First-principles data

Calculations on the (010) surface of PbZnO2 [P21/m] (12.9 Å film) with r2SCAN meta-GGA (remark: doubtful: the cells may differ in a second way, such as a distortion that only some of them made, so their differences needn't come from the stated change) yield an electron affinity χ of 2.8 eV. With HSE06 hybrid DFT, we obtain for a (112̄0)-oriented Sn₃SeTe₂ surface [#164] (8.9 Å thick film) an electron affinity χ of 3.8 eV.